PBEsol ΔSCF on r2SCAN+rVV10 geometries predicts that an N atom (bonded to 2 C and Hf; one of 2 alike) of intact adsorbed Hf(NMe2)4 on bare m-HfO₂(001) surface (surface coverage 0.95 nm⁻²) (remark: not checked against measurements; the surface is metastable, as it has a lower form; partly dissociated, with a bond stretched by over 18%; includes a rearrangement of the slab) has a core-level shift (CLS) of N 1s referenced to the N atom with 2 C and one Hf as nearest neighbors in an isolated Hf(NMe2)4 molecule of -0.16 eV.
r2SCAN meta-GGA predicts that a free-standing 4.28 nm thick (010) film of TiSi2 in Cmcm (31 atomic layers, both faces Si-terminated and cut 1.99 Å above the next Ti layer) has a N(E_F) of 0.311 states/(eV atom).
HSE06 on r2SCAN+rVV10 geometries predicts that Hf-doped wurtzite ZnO with Hf on 2.08% of cation sites and charge-compensating vacancies on 2.08% of cation sites (no applied stress, one quasirandom Zn₄₆HfO₄₈ supercell, single-domain homogeneous reversal by way of the h-BN-type structure) has a calculated bandgap (at the transition state) of 2.84 eV.
ωB97X-D3(BJ) predicts that the TS of the protolysis Mo(OH)₂Cl₃(g) + H₂O(g) → Mo(OH)₃Cl₂(g) + HCl(g) (on the doublet potential energy surface) has a length of the developing hydrogen–chlorine bond of 1.41 angstrom and a MBO(H···Cl) for the bond being formed of 0.69.
optB88-vdW//rev-vdW-DF2 gives the reaction Ru(CH3)Cp(CO)2* + O* → Ru(cyclo[CCHCHCHCH])(CH3)(CO)2* + OH* on Ru(0001) precovered with 10.1 O per nm² (1.59 nm² cell) (remark: the same calculation in rev-vdW-DF2 missed its lab check on clean surfaces' barriers) an activation energy E_a (reference: reactants adsorbed separately) of 1.20 eV.
HSE06 ΔSCF on r2SCAN+rVV10 geometries predicts that an N atom (bonded to 2 C, and to Al of the surface) of intact adsorbed pyridine on bare (11̄02) surface of α-Al₂O₃ (surface coverage 0.82 nm⁻²) has a N 1s BE (vs. E_vac of the adsorbate-free surface, one-point calibration to experiment) of 405.63 eV.
RPBE//rev-vdW-DF2 gives the surface reaction Ni(CH₃CH(CH₃)NC(CH₃)NC(CH₃)CH₃)(ads) → Ni(ads) + CH₃CH(CH₃)NC(CH₃)NC(CH₃)CH₃(ads) on Ni₂Al₃(101̄1) (Al termination) (remark: this method puts whole depositions too far uphill) a reaction energy E_rxn, non-interacting separate adsorbates of 0.00 eV.
transition-state theory on PBE0-D3(BJ) on r2SCAN+rVV10 geometries gives one N2 molecule in amorphous Nb2O5 (remark: not checked against measurements; a learned potential made the glass; uncertain by an order of magnitude or more; a real film may be far more permeable; in some cells a lower path may be missing) a log10 of the permeation coefficient in mol/(m·s·Pa) (low-pressure limit, 25 °C, median of 5 cells) of -50.7, a log10 of the permeation coefficient in mol/(m·s·Pa) (low-pressure limit, 200 °C, median of 5 cells) of -37.7 and a log10 of the permeation coefficient in mol/(m·s·Pa) (low-pressure limit, 400 °C, median of 5 cells) of -31.1.